Simulation summary

[r2SCAN+rVV10] RbTmS2 [R-3m], T = 300 K: frequency at 50% cumulative lattice thermal conductivity = 59 cm⁻¹, frequency at 90% cumulative lattice thermal conductivity = 107 cm⁻¹
[r²SCAN] 21R-SiC [R3m], at 300 K: frequency at 50% cumulative lattice thermal conductivity = 173 cm⁻¹, frequency at 90% cumulative lattice thermal conductivity = 361 cm⁻¹
[r²SCAN] SmRhO3 [Pnma], T = 600 K: frequency at 50% cumulative lattice thermal conductivity = 72 cm⁻¹, frequency at 90% cumulative lattice thermal conductivity = 236 cm⁻¹
[r²SCAN] NdAl3(BO3)4 [C2/c], T = 600 K: frequency at 50% cumulative lattice thermal conductivity = 110 cm⁻¹, frequency at 90% cumulative lattice thermal conductivity = 348 cm⁻¹
[r²SCAN] Ba3Ga3TaSi2O14 [P321], T = 300 K: frequency at 50% cumulative lattice thermal conductivity = 45 cm⁻¹, frequency at 90% cumulative lattice thermal conductivity = 137 cm⁻¹
[r2SCAN+U] ZrVO4 [P2/c], T = 300 K: frequency at 50% cumulative lattice thermal conductivity = 97 cm⁻¹, frequency at 90% cumulative lattice thermal conductivity = 291 cm⁻¹
[r2SCAN+rVV10] HgIn4As4Se [R3m], T = 300 K: frequency at 50% cumulative lattice thermal conductivity = 51 cm⁻¹, frequency at 90% cumulative lattice thermal conductivity = 99 cm⁻¹
[r²SCAN] Li2RuF6 [P42/mnm], T = 300 K: frequency at 50% cumulative lattice thermal conductivity = 70 cm⁻¹, frequency at 90% cumulative lattice thermal conductivity = 222 cm⁻¹